DFT results

When Cs2NaTaTeSe3 in Cm is calculated with DFT-r2SCAN, the average Se nearest-neighbor distance is 2.399 Å and the average Te nearest-neighbor distance is 2.653 Å.
When ordered HfTe2.5Se0.5 in Pm is calculated with r²SCAN+D3(BJ), the average Se nearest-neighbor distance is 2.607 Å and the average Te nearest-neighbor distance is 2.815 Å.